BiSrO2Cl (space group P21/m, No. 11) was studied in PBEsol, where its formation energy equals -2.08 eV per atom. Within HSE06, BeMgGe2P4 (space group I-4, No. 82) is found to have a formation energy of -0.31 eV per atom. Within r2SCAN, ScV2Ga4 (space group I4/mmm) is found to have a formation energy of -0.48 eV per atom. Rb2ScSbTe4 (space group P2/m) was studied in mBEEF, where its formation energy equals -1.01 eV per atom. AgAu4Pd4 (space group I4/mmm, No. 139) was studied in r2SCAN, where its formation energy equals -0.10 eV per atom. scheelite-type rubidium perrhenate was studied in AM05, where its formation energy equals -1.94 eV per atom. Measurements on it find a formation enthalpy of -1102.9 kJ/mol (298 K). Within LDA, SnCu3 (space group P63/mmc, No. 194) (remark: doubtful: it includes the strain energy of another functional's geometry) is found to have a formation energy of 0.03 eV per atom. In the lab, SnCu3 (orthorhombic Cu3Ti type, Pmmn) shows a formation enthalpy of -32.8 kJ/mol. Within HSE06, Au3RhCa4 (space group R-3m, No. 166) (remark: doubtful: it includes the strain energy of another functional's geometry) is found to have a formation energy of -0.63 eV per atom. Ni2LaMgAs2 (space group P-3m1, No. 164) was studied in r2SCAN+rVV10, where its formation energy equals -0.86 eV per atom. CuCa3N2O (space group P4/mmm, No. 123) was studied in r2SCAN, where its formation energy equals -1.41 eV per atom. Within r2SCAN-L, PdNb2Te6 (space group C2/m) (remark: doubtful: it includes the strain energy of another functional's geometry) is found to have a formation energy of -0.45 eV per atom. PtCo2 (space group Pnma, No. 62) was studied in HSE06 (remark: doubtful: it includes the strain energy of another functional's geometry), where its formation energy equals -0.34 eV per atom. Within HSE06, AgCu3RbFr3 (space group Fmmm, No. 69) is found to have a formation energy of 0.39 eV per atom. Within r2SCAN, BiSb3Te6 (space group P21/m, No. 11) (remark: doubtful: it includes the strain energy of another functional's geometry) is found to have a formation energy of -0.12 eV per atom. Ni3CoFe (space group I4mm, No. 107) was studied in LDA (remark: doubtful: it includes the strain energy of another functional's geometry), where its formation energy equals 0.04 eV per atom. Within PET-MAD-S 1.6 (machine-learned potential), Bi2In4Ba (space group P42/mnm, No. 136) is found to have a formation energy of -0.32 eV per atom. Within WC, Nb2TaGe2 (space group P4/mbm, No. 127) (remark: doubtful: it includes the strain energy of another functional's geometry) is found to have a formation energy of -0.42 eV per atom. Within PBEsol, Sn2SO3 (space group R-3m, No. 166) is found to have a formation energy of -1.29 eV per atom. ZrSc3 (space group P4/mmm, No. 123) was studied in r2SCAN+SOC (remark: doubtful: it includes the strain energy of another functional's geometry), where its formation energy equals 0.04 eV per atom. HfPdCu (space group I4mm) was studied in WC (remark: doubtful: it includes the strain energy of another functional's geometry), where its formation energy equals -0.56 eV per atom. Within PBEsol, Sn5Pd2La4 (space group C2/m, No. 12) is found to have a formation energy of -0.89 eV per atom. Within PBEsol, Cu2Nb8O21 (space group C2/m) is found to have a formation energy of -2.49 eV per atom. Within MACE-MPA-0 (machine-learned potential), Sc8Si4CN (space group Cmmm) is found to have a formation energy of -0.87 eV per atom. Within SCAN, Al2GeTe (space group I-42d) (remark: doubtful: it includes the strain energy of another functional's geometry) is found to have a formation energy of -0.24 eV per atom.